First-principles data

1. Be2SnGeP4 [I-4]: AMSET without the carriers' screening of phonons (r²SCAN's bands fitted to HSE06's, with spin-orbit coupling) share of polar phonons in the pure crystal's scattering of electrons at 900 K 90 %, ratio of the best axis's peak power factor with electrons at 900 K by AMSET to the worst axis's at that doping 1.3, peak power factor with electrons at 900 K by AMSET along the best axis 73.3 μW/(cm K²), conductivity with 10¹⁹ electrons per cm³ at 900 K by AMSET 66 S/cm, mobility with 10¹⁹ electrons per cm³ at 900 K by AMSET 41 cm²/(V s)
2. Ag3LiO2 [Ibam], element: Ag: r²SCAN, harmonic lowest optical phonon at Γ (negative if imaginary) by r2SCAN 47 cm⁻¹, highest phonon at Γ without the LO shift by r2SCAN 472 cm⁻¹, lowest phonon among the waves that double the cell (negative if imaginary) by r2SCAN 36 cm⁻¹, most imaginary phonon (negative, or 0 if there is none) by r2SCAN 0 cm⁻¹, top of the phonon spectrum by r2SCAN 533 cm⁻¹, mean phonon frequency by r2SCAN 241 cm⁻¹